Simulation summary

At the HSE06-D3(BJ)//r2SCAN+rVV10 level, the ligand transfer F* + HCOOH → HCOO* + HF, which hands HCOO to a top Zn atom (originally bonded to 5 F) on ZnF2(110) surface (surface area of 1.65 nm² per cell) (remark: not checked against measurements) shows an adsorption energy before reaction (negative if bound) of -1.32 eV, a reaction energy before product desorption, relative to the separated reactants of -0.74 eV and an energy of reaction from isolated reactants to desorbed products, with the surface in its most stable structure found of -0.54 eV. At the ωB97X-D3(BJ) level, the proton-transfer transition state of the gas-phase ligand exchange GaF3 + CH3C(O)OH → Ga(CH3C(O)O)F2 + HF (via the spin-singlet route) shows a r_Ga–F (breaking bond) of 2.14 Å, a Mayer bond order of the scissile gallium–fluorine bond of 0.31, a r_H–O (breaking bond) of 1.70 Å, a Mayer bond order of the scissile hydrogen–oxygen bond of 0.06, a Ga···O separation in the nascent bond of 1.91 Å and a MBO(Ga···O) for the bond being formed of 0.96. At the binary-encounter-Bethe (BEB) theory on G0W0 levels//ωB97X-D3(BJ) level, gaseous ZnCl(OAc) (name: (acetato)chlorozinc) (remark: not checked against measurements) shows a total electron ionization cross section at 100 eV of 13.1 Å², a total electron ionization cross section at 200 eV of 11.3 Å², a total electron ionization cross section at 500 eV of 7.26 Å² and a total electron ionization cross section at 1000 eV of 4.61 Å². At the rev-vdW-DF2 level, the H-transfer step from adsorbed CH3CH to the Rh(100) surface, CH3CH* → CH3C* + H* shows a carbon-hydrogen distance in the activated complex (bond being broken) of 1.43 Å, a transition-state imaginary-mode wavenumber with immobile slab atoms, sign dropped of 434 1/cm, a q_Bader(ads) at the TS of -0.28 e and a ZPE correction to the forward barrier of -0.08 eV. At the RPBE//r2SCAN+rVV10 level, the reaction SbH* → Sb* + H* (decomposition of an adsorbed fragment; the group's H moves to a surface Ge atom that is two bonds from its site) bridging the two atoms of one dimer (Ge and Ge) on otherwise clean Si(001)-2×1, with its top layer of Ge (2.36 nm² cell) (remark: r2SCAN+rVV10 missed its lab check on barriers; a spin crossing wasn't calculated; the path was followed in a higher electronic state) shows an activation energy Ea of 0.75 eV and a ΔE‡_rev of 0.55 eV. According to DFT-r2SCAN, near-interface In_Si in an a-SiO2/a-InGaZnO4 stack (within a-SiO2, 2.1 Å beyond interface 2, first shell of 4 O) (remark: one site in one model; a metastable level in HSE06; includes a wider rearrangement of the stack; involves a charge at which the stack's own anions bond to each other; not converged with the cell's size; the same calculation in HSE06 missed its lab check) has a +1/0 trap level above the valence band edge of amorphous InGaZnO4 of 0.37 eV. At the DFT-r2SCAN level, As on Te's site next to a vacancy of Te in zinc-blende CdTe (F-43m) (charge +1, atom: Cd with 1 As at 2.54 Å and 2 Te at 2.81 Å, 2.5 Å from the defect) shows a QTAIM atomic charge of Cd in the ground state of 0.53 e and a Δq_Bader(Cd) relative to the pristine bulk of -0.07 e. According to DFT-r2SCAN, B dopant at the fcc-Cu Σ7(111) twist GB (most compressed Cu substitutional site, solute coverage 1/1.16 nm⁻²) (remark: this method missed its lab check) has a segregation energy with respect to the interstitial solute in bulk Cu (negative if bound) of 0.11 eV. At the HSE06 on r2SCAN geometries level, Si on C's site at the threading edge (a-type) dislocation in SiC (P63mc) (4H polytype, Burgers vector 1/3⟨11-20⟩, line along [0001], glide plane (1-100), lowest core structure found, one defect per 10.1 Å of line) (remark: the same calculation in r2SCAN missed its lab check in Si; the clean core has a lower form, which was corrected for; may not be converged with the cell's size; a better reconstructed core would probably bind less) shows a segregation energy to the dislocation with EF at VBM + 0.97 eV, sign chosen so that positive means attraction of 5.89 eV and a segregation energy to the dislocation with EF at VBM + 1.89 eV, sign chosen so that positive means attraction of 5.77 eV. According to RPBE//rev-vdW-DF2, the surface reaction SiH2I2* → SiHI2* + H* on CsCl-type RuSi (110), Ru/Si-terminated, carrying 14.4 Si per nm² beforehand (in-plane cell area 0.97 nm²) (remark: the surface itself rearranges; the reactant is unbound in this method, so this means little) has an activation barrier relative to the adsorbed reactant of 0.68 eV. According to r2SCAN+rVV10, the reaction Sc(hfac)3* + 3 H* (on O) → Sc vacancy holding 3 H + Sc(hfac)3(g) at a top Sc atom (originally bonded to 5 O) on clean (111) surface of bixbyite Sc2O3 (surface area of 1.67 nm² per cell) (remark: not checked against measurements; a state may be metastable; crowded by its periodic images; the last uptake includes an O atom's return to its site) has a desorption energy of the etching product of 5.04 eV. According to DD-r2SCAN, the V_O–V_O center in α-quartz silica (P3221) (total magnetic moment 1 μB for q = +3 and 0 μB for q = +2, metastable configuration at q = +2) (remark: one charge is never the lowest (negative U); an unsure charge correction) has a (3+/2+) triple donor level above the valence band of 3.87 eV and a (3+/2+) triple donor level below the conduction band of 6.71 eV. According to LAK ΔSCF on r2SCAN geometries, an O atom (bonded to 2 Ti at 1.92 to 1.94 Å and 1 Hf at 2.10 Å; bonded to the added Ti; 2.0 Å into the monoclinic HfO2(010) from the electrode's outer plane) at Ti on Hf's site (2.9 Å into the monoclinic HfO2(010) from the electrode's outer plane) in a stack of O-enriched TiN(001)/monoclinic HfO2(010)/TiN(001) heterostructure (O excess of 7.5 nm⁻²) (remark: atoms' shifts narrowly missed their lab check; one small model of the interface; the shift's zero is unsure by a few tenths of an eV) has an O 1s core-level shift relative to the mean binding energy 3 to 5.5 Å from the metal in defect-free monoclinic HfO2(010) of -0.68 eV. According to r2SCAN+rVV10, the ligand transfer F* + SiCl(CH3)3 → Cl* + SiF(CH3)3, which hands Cl to a top Al atom (originally bonded to 2 O and 2 F) on amorphous Al2O3 with 7.2 F/nm² (surface area of 1.11 nm² per cell) (remark: one patch of a glass that a learned potential made; the surface is metastable, as it has a lower form) has a product-state length of the new Cl-Al bond of 2.08 Å. According to r2SCAN+rVV10, a freestanding ZrO2 membrane with (110) faces and 8 cation layers, derived from the cubic Fm-3m polymorph (adsorbate density 3 H2O/36 Å² on each face) (remark: not checked against measurements; the film left that phase as it relaxed, and what it became depends on the search) has a slab energy in excess of the bulk crystal and free H2O at 0 K, divided by the total area of both surfaces of -0.566 J/m2 and a relative energy ΔE taking the bulk m-phase (P21/c) and isolated H2O at 0 K as zero of -22.9 meV per cation. According to RPBE on r2SCAN geometries, Os migration by the vacancy mechanism in Nb2N (P-31m) (on Nb's site, paired with a vacancy of Nb) (remark: the same calculation in r2SCAN missed its lab check) has an Ea for diffusion at constant cv of 2.43 eV. At the HSE06 on r2SCAN geometries level, an O atom (bonded to 4 Zn at 1.97 to 1.98 Å) in amorphous gallium zinc oxide with an atomic Ga:Zn ratio of 1:5 (quenched sample no. 7, free of defects) (remark: such values missed their lab check; a learned potential made the glass) shows a ¹⁷O NMR quadrupolar coupling parameter C_Q of -1.83 MHz. At the HISS level, an O vacancy holding one H in amorphous In-Al oxide (In:Al = 2:1) (Fermi level at the conduction band minimum, against ½O2 and ½H2) (remark: a learned potential made the glass; not checked against measurements; some of its traps are shallow in r2SCAN, and may ionise in a larger cell; at some sites another trap is over 1 eV lower) shows a formation energy standard deviation among defect sites, charge -1 of 0.80 eV. According to r2SCAN+rVV10, a short-circuited LaNiO3(001)/wurtzite GaN(0001)/LaNiO3(001) capacitor with NiO2-terminated electrodes (8-cation-layer film, cubic perovskite LaNiO3 coherently strained to the film, monodomain) (remark: not checked against measurements; an electrode reconstructed; an interface reacted; sensitive to spin) has an electric displacement at the centre of the film of 133.4 μC/cm2. According to r2SCAN+rVV10, a rearranged form of bare C54-TiSi2(001), after adsorbing 11.5 N per nm² (surface area of 1.57 nm² per cell) (remark: a rebuilt layer, which a real surface needn't reach; from a provisional projection) has an average ICOHP per intact back bond to Si or Ti prior to modification, for surface Ti subsequently coordinated by 1 added N of -1.64 eV and an ICOHP averaged over the intact back bonds from surface Ti carrying 1 added N to its Si and Ti neighbors, after modification of -1.55 eV. At the ωB97X-D3(BJ) level, the product complex of the gas-phase ligand exchange Al(C2H5)Cl2 + Zn(C2H5)2 → Al(C2H5)2Cl + Zn(C2H5)Cl (singlet) shows an aluminum–chlorine distance for the bond that the reaction cleaves of 2.30 Å, a Mayer bond index of the Al-Cl bond that the reaction cleaves of 0.60, a zinc–carbon distance for the bond that the reaction cleaves of 3.65 Å, a Mayer bond index of the Zn-C bond that the reaction cleaves of 0.00, an Al–C distance (bond formed in the reaction) of 1.96 Å and a Mayer bond order of the Al–C bond formed in the reaction of 1.05. According to HSE06 ΔSCF on r2SCAN+rVV10 geometries, a C atom (in C13H17HfO; bonded to 3 H and C; one of 2 alike) of reacted Hf(MeCp)2Me(OMe) (split into C13H17ClHfO (with Cl from the slab, with no bond to the surface) and CH3 (on Si)) on Si(100)-(2×1), with one Cl on each dimer atom (coverage 0.42 per nm²) (remark: not checked against measurements; other products may be lower) has a core-level C 1s binding-energy shift (relative to C bonded to 3 H and C in gaseous Hf(MeCp)2Me(OMe)) of -0.59 eV. According to PBEsol on r2SCAN geometries, the point defect Ag_i in hexagonal Ta2AlC (P63/mmc) (remark: not checked against measurements) has a heat of solution of Ag from bulk silver of 2.06 eV. At the LAK ΔSCF on r2SCAN geometries level, a Mo atom (bonded to 1 O at 2.13 Å, 1 B at 2.17 Å and 8 Mo at 2.46 to 3.01 Å; bonded to the added B; 0.3 Å into the electrode from the electrode's outer plane) at interstitial B (1.2 Å outside the electrode's outer plane) in a stack of Mo(110)–amorphous Al2O3–Mo(110) junction with O added at an areal density of 6.2 nm⁻² (remark: atoms' shifts narrowly missed their lab check; one small model of the interface; the stack has a lower, rebuilt form; includes a wider rearrangement of the stack; atoms move off their sites) shows a Mo 3d5/2 BE (vs. EF, calibrated to one measured line) of 227.77 eV and an EB(Mo 3d) − mean EB(Mo 3d, defect-free electrode interior) of -0.34 eV. At the r2SCAN-D4/SMD//B3LYP-D4 with 12 explicit outer waters level, the aqueous equilibrium [WO4]²⁻ + C2H4O3 ⇌ [WO2(C2H2O3)(OH)2]²⁻ (ligand, in any protonation state: glycolate) (remark: not checked against measurements, and ωB97M-V/SMD's mean absolute error on binding constants is 2.5 log units) shows a logarithm of the equilibrium constant (log_10 K) at 25 °C of 4.4. According to DFT-HSE06, the point defect Mn_Ga in zinc blende gallium arsenide (F-43m) (charge -1, spin 5/2, about Td symmetry, nucleus: Ga with 4 As at 2.45 to 2.46 Å, 6.93 Å from the atom with the most spin, mean of 12 alike) has a spin density integrated over the atom's Voronoi cell of 0.000 electrons. At the PBEsol ΔSCF on r2SCAN+rVV10 geometries level, a Cl atom (in Cl3Si; bonded to Si; one of 2 alike) of reacted SiCl4 (split into Cl3Si (on Hf and O) and Cl (on Hf)) on fluorinated m-HfO2(001) with 7.6 bridging F/nm² (at a coverage of 0.95/nm²) (remark: not checked against measurements; one of several forms of this termination; the surface is metastable, as it has a lower form; other products may be lower) shows an EB(Cl 2p3/2) − EB(Cl 2p3/2, Cl bonded to Si in SiCl4 gas) of -1.13 eV. According to DD-RSH-CAM, the point defect Pd_Li in LiNbO3-type lithium tantalate (remark: a further charge may be stable) has a most positive stable charge of 3 e and a lowest stable charge state q of -1 e. At the DFT-r2SCAN level, the point defect C_i in tetragonal zinc orthostannate (P4122) shows a r_min(C–O), charge state q = +4 of 1.30 Å, a r_min(C–O), charge state q = +2 of 1.29 Å, a r_min(C–O), charge state q = +1 of 1.19 Å and a r_min(C–O), charge state q = 0 of 1.24 Å. At the HSE06 ΔSCF on r2SCAN+rVV10 geometries level, a Cl atom (bonded to Cl) of intact adsorbed Cl2 on bare β-Si3N4(0001) (coverage 0.67 per nm²) (remark: its lab check passed, but had no case like this; the surface is metastable, as it has a lower form; at best metastable, as a reacted form is lower; less sure, as electrons probably drifted into a level that the hole pulls down) shows a binding energy Eb of the chlorine 2p3/2 level with respect to the vacuum level of the surface without adsorbates (calibrated to one measured line) of 204.47 eV. At the r2SCAN+rVV10 level, the removal of one surface atom as InH(g) on InP (110) surface, bare before adsorption, with 10.9 × 10¹⁴ H atoms/cm² adsorbed (surface area of 1.47 nm² per cell) (remark: not checked against measurements; a rebuilt layer, which a real surface needn't reach; an upper bound) shows a removal energy at the easiest site found, with any ligands taken from the surface of 3.17 eV. According to DD-PBE0 on HSE06 geometries, the point defect Tc_Ti in rutile titanium dioxide (charge 0, spin 3/2, about D2h symmetry, nucleus: Tc with 6 O at 1.99 to 2.00 Å, part of the defect and with the most spin) (remark: transition-metal guests' couplings missed their lab check; the orbital term is left out, and may be large) has an A_iso(⁹⁹Tc) of -301 MHz and a technetium-99 anisotropic hyperfine coupling b (A∥ = a + 2b) of 3.88 MHz.